DFT results

According to r2SCAN meta-GGA, tetragonal Ga2RhTi2 (P4/mbm, #127) has a Ga 4p PDOS per atom integrated over occupied states of 2.5 and an occupied Ga 4p band center relative to the Fermi level of -3.08 eV.